chalcopyrite AgInTe2, V_Te^0, relative to the pure elements, supercell of 32 atoms by PET-OMat-S (machine-learned potential) → E_form 1.7 eV
Ge3C in P3m1, neutral Ge vacancy (site 6 of 6), 32-atom cell, C-rich by DFT (PBEsol) (remark: doubtful) → E_form 0.3 eV
ordered GaP0.5As0.5 in F-43m, P_Ga^0 (next to 4 P), relative to the pure elements, supercell of 32 atoms by revPBE (remark: doubtful: it includes the strain energy of another functional's geometry) → E_form 2.7 eV
AgCuO in Cmme, Ag_Cu^0, relative to the pure elements, supercell of 24 atoms by PET-OMat-S (machine-learned potential) → E_form 0.6 eV
ordered Sn0.0625Ge0.1875Si0.75 in P1, Ge_Si^0 (site 5 of 12), relative to the pure elements, supercell of 32 atoms by r2SCAN+SOC (remark: doubtful: it includes the strain energy of another functional's geometry) → E_form 0.0 eV
CoNi2Al3 in P-3m1, neutral Ni vacancy, 36-atom cell, from the pure elements by DFT (r2SCAN) (remark: doubtful: it includes the strain energy of another functional's geometry) → E_form 1.0 eV
MgZnO2 in P3m1, neutral O vacancy (next to 4 Zn), 32-atom cell, from the pure elements by DFT (PBEsol) → E_form 3.9 eV
LuThAl6 in P-6m2, Lu_Al^0 (12-fold site), relative to the pure elements, supercell of 24 atoms by PET-OMat-S (machine-learned potential) → E_form 0.9 eV